| Compound | Case | Functional | Remark | Core-level Mg 2p3/2 binding energy (from the vacuum level of the adsorbate-free surface, calibrated to one measured line) [eV] |
|---|---|---|---|---|
| clean (100) surface of MgO | surface Mg atom (bonded to 5 O, and to N of the adsorbate; level with the adsorbate-free surface's top heavy atom) beside reacted trisilylamine (rearranged), coverage 0.71 per nm² | HSE06 ΔSCF on r²SCAN+rVV10 geometries | its lab check passed, but had no case like this; its calibration, in a metal, may not carry over; other products may be lower | 53.49 |